{"compound": "tetragonal COTi₂(110) slab", "space_group": "I4₁/amd", "system": "t_film = 6.0 Å", "method": "SCAN+rVV10", "electron work function [eV]": 3.37}